Q: What does vdW-DF-C09 give for Cu2Ir in P-3m1?
A: The ρλ figure of merit for basal-plane transport is 7.402 10⁻¹⁶ Ω m² and the c-axis resistivity–mean free path product is 9.018 10⁻¹⁶ Ω m².

Task: estimate the HSE result for Cu4PtLa in F-43m.
Answer: softest optical mode frequency at q = 0 (negative if unstable) 62.23 cm^-1

Q: What does GW (G₀W₀@HSE06) give for cubic double perovskite strontium aluminum niobate?
A: The median of the optical transition energies is 11.47 eV.

Task: estimate the r²SCAN+SOC result for Ge2Si3C2 in R3m (at 4 GPa).
Answer: average DOS within approximately ±0.4 eV of the Fermi level 0.136 states/eV per atom

Task: estimate the PET-MAD-S 1.6 (machine-learned potential) result for Sn3SeTeS in C2 (remark: doubtful: the cells may differ in a second way, such as a distortion that only some of them made, so their differences needn't come from the stated change).
Answer: average volume per atom 28.8 Å³ per atom

Task: estimate the GGA-PBEsol result for WVZr in P4/nmm.
Answer: average DOS within approximately ±0.2 eV of the Fermi level 1.206 states/eV per atom, G_Hill 35.13 GPa, Young's modulus E in the Hill approximation 98.06 GPa, stiffness matrix element C11 255.0 GPa, stiffness matrix element C12 125.1 GPa and stiffness matrix element C13 119.3 GPa

Q: What does optPBE-vdW give for In4AlPAs4 in Imm2?
A: The average volume per atom is 28.0 Å³ per atom.

Task: estimate the r²SCAN+D3(BJ)-ATM result for CaPd2GeSi in I4mm.
Answer: average volume per atom 17.8 Å³ per atom

Q: What does GGA-PBEsol give for Sc6Sb2PS3 in C2/m (on the lattice of Sc6As2PS3)?
A: The average DOS within approximately ±0.4 eV of the Fermi level is 0.392 states/eV per atom.

Task: estimate the rVV10 result for Sn2ZrS3Se3 in P3m1 (-0.5% biaxial strain in the (0001) plane).
Answer: average volume per atom 25.1 Å³ per atom

Q: What does r²SCAN give for silver fluoride (AgF) in P63/mmc?
A: The cell parameter a is 3.155 Å, the c-axis length is 6.576 Å, the crystallographic density Dx is 7.434 g/cm³ and the average nearest-neighbor distance ⟨dNN⟩ is 2.454 Å.
As measured, AgF (rock salt (B1), Fm-3m) has a density of 7.076 g/cm³.

Task: estimate the r²SCAN result for AlGaScN3 in Imm2 (at 2.5 GPa).
Answer: average volume per atom 9.6 Å³ per atom

Task: estimate the B3PW91 result for Hg2STe in Pmn21 (at 1.5 GPa).
Answer: average volume per atom 29.8 Å³ per atom

Task: estimate the rMS-RPBEl result for BiSbOS2 in P4/nmm (remark: doubtful: it includes the strain energy of another functional's geometry).
Answer: ΔEf -0.46 eV/atom

Task: estimate the MACE-MPA-0 (machine-learned potential) result for GeTe2 in Pbcn.
Answer: average volume per atom 30.5 Å³ per atom

Q: What does HSE give for BaMnAs in P4/nmm (remark: doubtful: it relaxed to a cell whose proportions differ from the given one's by over 8%)?
A: The softest optical mode frequency at q = 0 (negative if unstable) is 55.97 cm^-1.